Calculated properties

DFT (PBEsol) gives HfInPt (space group P-62m, No. 189) a density of 14.39 g/cm³, a mean distance to the nearest neighbour of 2.760 Å, a lattice constant a of 7.403 Å, a lattice constant c of 3.562 Å and a mean distance from the Hf site to its 11 nearest neighbours of 3.014 Å. DFT (r2SCAN) predicts that Al3MoRu4 (space group Pmmm, No. 47) has a density of 8.828 g/cm³ and a mean distance to the nearest neighbour of 2.607 Å. DFT (PBEsol) predicts that Ni3PtV2 (space group P4/mmm, No. 123) has a density of 10.93 g/cm³, a mean distance to the nearest neighbour of 2.534 Å, a lattice constant a of 2.565 Å, a lattice constant c of 10.93 Å and a mean distance from the Pt site to its 12 nearest neighbours of 2.617 Å. DFT (PBEsol) predicts that AlAuCdTe3 (space group Cm, No. 8) has a density of 6.395 g/cm³, a mean distance to the nearest neighbour of 2.668 Å, a lattice constant a of 14.69 Å, a lattice constant b of 4.458 Å, a lattice constant c of 6.314 Å and a β of the conventional cell of 115.4 °. DFT (r2SCAN) gives Ga5AlP4Sb2 (space group P3m1) a density of 4.471 g/cm³, a mean distance to the nearest neighbour of 2.409 Å, a lattice constant a of 4.003 Å, a lattice constant c of 19.88 Å and a mean distance from the P site to its 4 nearest neighbours of 2.410 Å. rev-vdW-DF2 predicts that HNaSe (space group Ama2, No. 40) has a density of 2.526 g/cm³, a mean distance to the nearest neighbour of 1.973 Å, a lattice constant a of 7.893 Å, a lattice constant b of 7.362 Å, a lattice constant c of 4.660 Å and a shortest distance from Na to another atom of 2.935 Å. DFT (r2SCAN) predicts that Sc4PtAuAg6 (space group I4mm) has a density of 9.212 g/cm³, a mean distance to the nearest neighbour of 2.841 Å, a lattice constant a of 4.980 Å, a lattice constant c of 17.72 Å and a mean distance from the Pt site to its 10 nearest neighbours of 2.888 Å. HSE06+D3 predicts that SSeSn (space group Pm, No. 6) has a density of 5.067 g/cm³, a mean distance to the nearest neighbour of 2.607 Å, a lattice constant a of 6.455 Å, a lattice constant b of 3.733 Å, a lattice constant c of 12.50 Å and a β of the conventional cell of 90.36 °.